r2SCAN+U predicts that RbCuCoO2 (P-421m) has a formation energy of -1.0 eV atom⁻¹.
r2SCAN+rVV10 predicts that YAu2InSe5 (P-1) has a formation energy of -0.8 eV atom⁻¹.
r2SCAN predicts that ZrSi₂O₆ (C2/c, #15) has a formation energy of -3.2 eV atom⁻¹.
r2SCAN predicts that Yb₃Zn₃Bi₄ (I4̄3d, #220) has a formation energy of -0.5 eV atom⁻¹.